| Crystal | Space group | Case | Method | Remark | Surface energy σ [J/m^2] |
|---|---|---|---|---|---|
| AgCuAl3 | I4mm | (110) surface, 5.9 Å film | SevenNet-0 (machine-learned potential) | - | 0.8 |
| ZnSeF(100) surface | C2 | 17.0-Å-thick slab | DFT-LDA | doubtful: it includes the strain energy of another functional's geometry | 0.4 |
| Cd3Ni(111) surface | Pm-3m | 7.1-Å-thick slab | MACE-MPA-0 (machine-learned potential) | - | 0.5 |
| WNb3C4(11-20) surface | R-3m | 7.8-Å-thick slab | PET-OMat-S (machine-learned potential) | - | 2.5 |